Y₂IrGe(100) surface (space group P2₁/m, #11), t_film = 10.7 Å
functional: DFT-r2SCAN
mean nearest-neighbor separation: 2.745 angstrom
slab thickness between the outermost nuclei: 9.185 angstrom
smallest interatomic separation: 2.506 angstrom

Pb₅SnS₆(010) surface (space group C2/m, #12), t_film = 6.2 Å
functional: DFT-r2SCAN
mean nearest-neighbor separation: 2.792 angstrom
slab thickness between the outermost nuclei: 3.945 angstrom
smallest interatomic separation: 2.649 angstrom

Ni₈P(101) surface (space group I4/mmm, #139), t_film = 9.4 Å
functional: DFT-PBEsol
mean nearest-neighbor separation: 2.336 angstrom
slab thickness between the outermost nuclei: 8.162 angstrom
smallest interatomic separation: 2.238 angstrom

NbMoS₃Se (space group Cm, #8), two-dimensional crystal, 1L
functional: rVV10
mean nearest-neighbor separation: 2.479 angstrom
geometric thickness (center to center of the outermost atoms): 3.529 angstrom
length of lattice vector a: 3.328 angstrom
unit-cell parameter b: 11.53 angstrom

LuAgTe₂(112̄0) surface (space group P3̄m1, #164), t_film = 10.6 Å
functional: DFT-HSE06
mean nearest-neighbor separation: 2.895 angstrom
slab thickness between the outermost nuclei: 9.272 angstrom
smallest interatomic separation: 2.792 angstrom

3R-WS2 (space group R3m), sheet, 4 layers
functional: r²SCAN+D3(BJ)
mean nearest-neighbor separation: 2.406 angstrom
geometric thickness (center to center of the outermost atoms): 21.76 angstrom
average spacing between neighboring layers: 6.212 angstrom

Nb₃VGa₂C₂(112̄0) surface (space group P3m1, #156), t_film = 7.7 Å
functional: DFT-r2SCAN
mean nearest-neighbor separation: 2.219 angstrom
slab thickness between the outermost nuclei: 6.256 angstrom
smallest interatomic separation: 1.922 angstrom

Ba₂PtAs₂(010) surface (space group C2/m, #12), t_film = 8.5 Å
functional: DFT-r2SCAN
mean nearest-neighbor separation: 2.757 angstrom
slab thickness between the outermost nuclei: 6.878 angstrom
smallest interatomic separation: 2.435 angstrom

Ba₂Cd(110) surface (space group I4/mmm, #139), t_film = 8.9 Å
functional: DFT-r2SCAN
mean nearest-neighbor separation: 3.566 angstrom
slab thickness between the outermost nuclei: 5.990 angstrom
smallest interatomic separation: 3.504 angstrom

ScIrGa2 (space group P21/m), (001) surface, 9.6 Å film
functional: DFT-r2SCAN
mean nearest-neighbor separation: 2.575 angstrom
slab thickness between the outermost nuclei: 7.470 angstrom
smallest interatomic separation: 2.504 angstrom

Ag₅Al₂(101̄1) surface (space group R3̄m, #166), t_film = 10.0 Å
functional: DFT-r2SCAN
mean nearest-neighbor separation: 2.736 angstrom

TaCrAlC(101̄0) surface (space group P6₃mc, #186), t_film = 10.3 Å
functional: DFT-r2SCAN
mean nearest-neighbor separation: 2.187 angstrom
slab thickness between the outermost nuclei: 9.254 angstrom
smallest interatomic separation: 1.957 angstrom

MnFe₂Al₃, (101)-oriented film, ~8 Å slab cut parallel to {310} of the cubic parent structure, with Ga occupying the outermost Al sites
functional: DFT-PBEsol
mean nearest-neighbor separation: 2.438 angstrom
geometric thickness (center to center of the outermost atoms): 7.193 angstrom
substituent–host nearest-neighbor distance in the film: 2.401 angstrom

Y5PtTe4 (space group I4/mmm), (110) surface, 8.9 Å film
functional: DFT-r2SCAN
mean nearest-neighbor separation: 2.885 angstrom
slab thickness between the outermost nuclei: 6.574 angstrom
smallest interatomic separation: 2.665 angstrom

In₃Al₂Sb₅(100) surface (space group Imm2, #44), t_film = 9.0 Å
functional: DFT-HSE06
mean nearest-neighbor separation: 2.713 angstrom
slab thickness between the outermost nuclei: 7.433 angstrom
smallest interatomic separation: 2.649 angstrom

PbTe2 (space group I4/mcm), (100) surface, 10.3 Å film
functional: DFT-r2SCAN
mean nearest-neighbor separation: 2.950 angstrom
slab thickness between the outermost nuclei: 8.909 angstrom
smallest interatomic separation: 2.776 angstrom

Mg₅Bi(101̄0) surface (space group P6̄2m, #189), t_film = 19.2 Å
functional: DFT-r2SCAN
mean nearest-neighbor separation: 3.123 angstrom
slab thickness between the outermost nuclei: 17.50 angstrom
smallest interatomic separation: 3.032 angstrom

Pd8InGa2 (space group Immm), (001) surface, 6.1 Å film
functional: DFT-r2SCAN
mean nearest-neighbor separation: 2.586 angstrom
slab thickness between the outermost nuclei: 4.108 angstrom
smallest interatomic separation: 2.505 angstrom

LaCoO3 (space group Pnma), (100) surface, 5.3 Å film
functional: DFT-r2SCAN
mean nearest-neighbor separation: 1.949 angstrom
slab thickness between the outermost nuclei: 4.636 angstrom
smallest interatomic separation: 1.829 angstrom

La4GeSb (space group P21/m), (001) surface, 8.6 Å film
functional: DFT-r2SCAN
mean nearest-neighbor separation: 3.133 angstrom
slab thickness between the outermost nuclei: 7.310 angstrom
smallest interatomic separation: 3.087 angstrom

Ti₄InGa(100) surface (space group C2/m, #12), t_film = 13.5 Å
functional: DFT-r2SCAN
mean nearest-neighbor separation: 2.753 angstrom
slab thickness between the outermost nuclei: 12.08 angstrom
smallest interatomic separation: 2.694 angstrom

YbAu₃(001) surface (space group Pmmn, #59), t_film = 10.4 Å
functional: DFT-PBEsol
mean nearest-neighbor separation: 2.872 angstrom
slab thickness between the outermost nuclei: 8.584 angstrom
smallest interatomic separation: 2.808 angstrom

ScCoPdAl (space group F-43m), (110) surface, 6.5 Å film
functional: DFT-PBEsol
mean nearest-neighbor separation: 2.554 angstrom
slab thickness between the outermost nuclei: 4.640 angstrom
smallest interatomic separation: 2.417 angstrom

CaCu₂Al(112̄0) surface (space group R3m, #160), t_film = 6.3 Å
functional: DFT-r2SCAN
mean nearest-neighbor separation: 2.557 angstrom
slab thickness between the outermost nuclei: 4.270 angstrom
smallest interatomic separation: 2.397 angstrom